DFT results

With GGA-PBE, we obtain for TiSnSe₄O₁₂ (P-1) (remark: doubtful: it includes the strain energy of another functional's geometry) an energy relative to the composition-weighted average of SnSe₂O₆ and TiSe₂O₆ in their P21/c forms of 0.305 meV per atom.